added sulfur atom in amorphous MoN, averaged over structural models, ZPE neglected by PBEsol on rescaled r2SCAN geometries (remark: not checked against measurements; a most stable site has a host atom moved to another place, and a lower one may have been missed; an unconverged hop may be higher; leaves out a cell with no converged saddle; for H in metallic glasses such barriers are mostly above the measured ones; a learned potential made the glass) -> activation energy of diffusion 3.53 eV
added fluorine atom in amorphous TaN, in one cell, at the highest saddle of the easiest endless path, with nearby atoms Ta 2.10, Ta 2.10, Ta 2.20, Ta 2.32 Å away, without zero-point energy by RPBE on rescaled r2SCAN geometries (remark: not checked against measurements; a most stable site has a host atom moved to another place, and a lower one may have been missed; an unconverged hop may be higher; for H in metallic glasses such barriers are mostly above the measured ones; a learned potential made the glass) -> activation energy of diffusion 3.04 eV